DFT results

glaserite-type Cs1.5Na0.5MoO4; HSE; computed band gap Eg: 6.25 eV